Relaxed structures from a DFT study of these cases:
- solid Os3(CO)10H2; molecular crystal
- gaseous Os3(CO)10H2

They can include metastable forms, forms that only their symmetry keeps from distorting, and reference structures, such as a clean host or a free molecule. Many lattices were held, and may come from another functional.

The crystal (Os3(CO)10H2), relaxed in rev-vdW-DF2 with the lattice free:
{"group": "P-1", "cell": {"a": 8.495, "b": 9.052, "c": 11.714, "alpha": 91.56, "beta": 99.08, "gamma": 117.52}, "sites": [["C", "2i", 0.0133, 0.4606, 0.1532], ["C", "2i", 0.1259, 0.8842, 0.7995], ["C", "2i", 0.1305, 0.3795, 0.3747], ["C", "2i", 0.1423, 0.2435, 0.0621], ["C", "2i", 0.2599, 0.1129, 0.4113], ["C", "2i", 0.2615, 0.3194, 0.7181], ["C", "2i", 0.2974, 0.0367, 0.1937], ["C", "2i", 0.3898, 0.7655, 0.6387], ["C", "2i", 0.4353, 0.719, 0.3201], ["C", "2i", 0.4446, 0.6351, 0.1039], ["H", "2i", 0.4835, 0.4459, 0.381], ["H", "2i", 0.4994, 0.6262, 0.8104], ["O", "2i", 0.0414, 0.449, 0.8802], ["O", "2i", 0.1058, 0.2373, 0.701], ["O", "2i", 0.1505, 0.4206, 0.4729], ["O", "2i", 0.1663, 0.1998, 0.9754], ["O", "2i", 0.1869, 0.0459, 0.4848], ["O", "2i", 0.249, 0.921, 0.1262], ["O", "2i", 0.2612, 0.7737, 0.5974], ["O", "2i", 0.2705, 0.996, 0.8072], ["O", "2i", 0.4066, 0.8172, 0.3659], ["O", "2i", 0.4214, 0.6818, 0.0146], ["Os", "2i", 0.104, 0.3123, 0.2102], ["Os", "2i", 0.3889, 0.2367, 0.2973], ["Os", "2i", 0.4777, 0.5529, 0.249]]}

A free molecule (10 C, 2 H, 10 O and 3 Os atoms), relaxed in rev-vdW-DF2:
25
pbc="F F F"
O -1.731 2.809 -0.048
O 2.076 2.773 2.455
O 3.155 -0.963 0.079
O 2.195 2.763 -2.361
O 1.671 -1.288 3.316
O -2.419 -3.058 2.266
O -1.776 1.373 3.226
O -2.305 -3.067 -2.37
O 1.832 -1.301 -3.225
O -1.616 1.36 -3.315
H -1.783 -0.376 -0.043
H 0.089 -1.821 0.006
C -0.725 2.233 -0.022
C 1.66 2.202 1.534
C 2.343 -0.135 0.058
C 1.733 2.196 -1.459
C 0.793 -1.077 2.588
C -1.744 -2.195 1.886
C -1.327 0.559 2.532
C -1.649 -2.203 -1.961
C 0.919 -1.087 -2.541
C -1.2 0.549 -2.597
Os 0.955 1.238 0.021
Os -0.606 -0.74 1.338
Os -0.54 -0.745 -1.363

A free molecule (10 C, 2 H, 10 O and 3 Os atoms), relaxed in rev-vdW-DF2:
25
pbc="F F F"
O -1.704 2.827 -0.033
O 2.079 2.738 2.507
O 3.147 -0.989 0.111
O 2.265 2.793 -2.273
O 1.611 -1.359 3.318
O -2.481 -3.071 2.175
O -1.82 1.34 3.216
O -2.301 -3.018 -2.432
O 1.865 -1.283 -3.214
O -1.566 1.416 -3.316
H -1.786 -0.358 -0.074
H 0.075 -1.821 -0.018
C -0.705 2.24 -0.001
C 1.663 2.174 1.581
C 2.341 -0.156 0.089
C 1.778 2.208 -1.396
C 0.745 -1.125 2.583
C -1.791 -2.208 1.823
C -1.362 0.533 2.52
C -1.642 -2.163 -2.008
C 0.945 -1.065 -2.542
C -1.163 0.593 -2.605
Os 0.966 1.23 0.052
Os -0.632 -0.754 1.318
Os -0.527 -0.722 -1.38
